Computed values

Compound; Symmetry; Method; Colour CIELAB (L*); Colour CIELAB (a*); Colour CIELAB (b*); Colour CIELAB (C*)
LiYbPd2Sn4; Amm2; r²SCAN; 78; -2; 2; 2
MgAg2Ga2; R-3m; r²SCAN; 88; -1; -4; 4
Ca3MgIn12; P4/mmm; r²SCAN; 94; 0.00; 1; 1
V6NiAu; Pm-3; r²SCAN; 85; -2; 6; 7
Pd4Ag3; I4/mmm; r²SCAN; 83; 0.00; 5; 5
Zr4MnFe3; P4/mmm; r²SCAN; 75; -1; 0.00; 1
Sc2Pd3Zn4; C2/m; r²SCAN; 78; 0.00; 4; 4
Ti4NbSiSb2; I4/mcm; r²SCAN; 74; 3; 0.00; 3
Pd15P2; R-3; r²SCAN; 82; 1; 5; 5
Ba3In2Sn2; C2/m; r²SCAN; 72; -3; 1; 3
NiAlP; F-43m; r²SCAN; 70; 1; -5; 5
Ti3S; I-4; r²SCAN; 80; -1; 4; 4
IrSb; P63/mmc; r²SCAN; 76; 1; 6; 6
In5Al; Cm; r²SCAN; 95; 0.00; 0.00; 0.00
NbVAl2; P4/mmm; r²SCAN; 80; 2; 7; 7
YbNi4As2; P42/mnm; r²SCAN; 77; -2; 8; 8
Rb2KZnF6; I4/m; r²SCAN; 30; 12; -38; 39
Co2Ni2Ga; R-3m; r²SCAN; 81; 2; 3; 4
Ba3Au4; Immm; r²SCAN; 70; 9; -5; 11
La2H5; I41/amd; r²SCAN; 47; 4; -9; 10
Pd8Al2Si; C2/m; r²SCAN; 80; -1; 6; 6
LaZn4; Cmcm; r²SCAN; 80; 1; -1; 1
Pd8Bi2As; P4/mmm; r²SCAN; 82; 2; 2; 3
Ba2Pt6InGe; C2/m; r²SCAN; 77; 2; -2; 2